DFT results

[optB88-vdW] Ga₃AlSe₄ (P6₃mc, hexagonal), neutral vacant selenium site (Va(Se)) (site 3 of 4), 48-atom host supercell, chemical potentials taken from the elemental phases (remark: doubtful: it includes the strain energy of another functional's geometry): formation energy E_f = 2.6 eV
[PBEsol] InGa₃Al₂N₃AsP₂ (P1, triclinic): V/N = 16 Å³/atom
[HSE06] LaYTaNbO₈ (C2, monoclinic) (remark: doubtful): electron band mass = 3.13 m0
[r2SCAN] Sr₂Ag₆Sn (101̄0) (P3̄m1, trigonal), 10.3 Å thick film: surface energy = 0.7 J/m²
[r2SCAN+SOC] Nb₆FeSn₂ (P31m, trigonal), cadmium atom occupying a tin lattice site (Cd(Sn)), substitution level 1/6 (remark: doubtful: it includes the strain energy of another functional's geometry): energy of substitution = 1.4 eV
[MACE-MPA-0 (machine-learned potential)] Ti₈Ge₄AlSnPb₂ (C2/m, monoclinic): G_Hill = 20.85 GPa, Hill-averaged Young's modulus = 57.96 GPa, highest Γ-point phonon frequency of the simulation cell = 276.3 cm⁻¹, ν_VRH = 0.390, speed of sound (longitudinal, polycrystalline) = 4.129 km/s, S-wave velocity of the polycrystalline material = 1.755 km/s
[HISS] Zr₆RuTe₂ (P31m, trigonal), neutral vacant zirconium site (Va(Zr)) (13-fold site), supercell of 27 atoms: DOS within ~0.4 eV of EF = 0.592 states/eV per atom
[r2SCAN+rVV10] Zr₃S₅Se (P1, triclinic), tellurium atom occupying a selenium lattice site (Te(Se)), substitution level 1/4: theoretical max. energy gap near EF = 0.916 eV, theoretical HOMO-LUMO gap = 0.916 eV
[HSE06] Ga₈P₃As₅ (Cm, monoclinic), nitrogen atom occupying a phosphorus lattice site (N(P)) (site 3 of 3), substitution level 1/6 (remark: doubtful: it includes the strain energy of another functional's geometry): energy of substitution = 1.6 eV
[PBEsol] Nb₂Cr₃Co (R3̄m, rhombohedral), nickel atom occupying a cobalt lattice site (Ni(Co)), substitution level 1/4: DOS within ~0.4 eV of EF = 1.307 states/eV per atom
[r2SCAN+SOC] NbWTi₄Si₂C₈ (Pm, monoclinic) (remark: doubtful: it includes the strain energy of another functional's geometry): formation energy from the elements = -0.2 eV per atom
[r2SCAN] YTlP₂Se₆ (P2₁, monoclinic), chlorine atom occupying a selenium lattice site (Cl(Se)) (site 6 of 6), dopant: Cl, 4.17%: net spin magnetization integrated over the cell = 1 μB, highest spin magnetic moment among all atomic sites = 0.199 μB
[HSE06] Pd₂Ni (010) (Immm, orthorhombic), 9.2 Å thick film (remark: doubtful: it includes the strain energy of another functional's geometry): surface energy = 1.4 J/m²
[PBEsol] MgCd4S3TeSe (Pm): harmonic average of the effective mass of holes over crystal directions = 0.298 m0, excess enthalpy over a mechanical mixture of R3m MgCd₄S₃Se₂ and R3m MgCd₄S₃Te₂ = 0.690 meV per atom
[HSE06] Hf₅Fe₄Al (110) (P4/mmm, tetragonal), 8.8 Å thick film: DOS within ~0.2 eV of EF = 0.341 states/eV per atom, spin polarization near EF = -5.18 %, highest spin magnetic moment among all atomic sites = 2.516 μB
[PET-MAD-S 1.6 (machine-learned potential)] LaAs2 (P21/c), (001) surface, 20.3 Å film: surface energy = 1.0 J/m²
[LDA] Pt9Pd2Au (P4/mmm), neutral Pd-on-Pt antisite (site 2 of 4), 24-atom cell: DOS within ~0.4 eV of EF = 1.514 states/eV per atom
[r2SCAN+SOC] Ir₂Sn₃ (100) (C2/c, monoclinic), 9.9 Å thick film (remark: doubtful: it includes the strain energy of another functional's geometry): surface energy = 1.1 J/m²
[r2SCAN+SOC] Ba₂Zn₃In₂ (C2/m, monoclinic), aluminum atom occupying a zinc lattice site (Al(Zn)) (4-fold site), substitution level 1/12 (remark: doubtful: it includes the strain energy of another functional's geometry): energy of substitution = -0.1 eV
[PBEsol] TiCoNiZn (I4̄m2, tetragonal), manganese atom occupying a cobalt lattice site (Mn(Co)), substitution level 1/8: DOS within ~0.4 eV of EF = 0.607 states/eV per atom
[HSE06] MgPt₆Ga (P4/mmm, tetragonal): DOS within ~0.4 eV of EF = 0.520 states/eV per atom
[r2SCAN] Ta₂WCo₉ (P4/mmm, tetragonal), neutral vacant tantalum site (Va(Ta)), supercell of 48 atoms (remark: doubtful: the cells may be in different spin or electronic states, so their differences needn't come from the stated change): average outward displacement of the defect's nearest neighbors = -0.111 angstrom, maximum host-atom displacement Δr_max = 0.126 angstrom
[r2SCAN] SrInSn₄ (010) (Immm, orthorhombic), 7.0 Å thick film: DOS within ~0.2 eV of EF = 0.391 states/eV per atom
[PBEsol] TiCu3 (P63/mmc) (remark: without LO-TO splitting): highest Γ-point phonon frequency = 263 cm⁻¹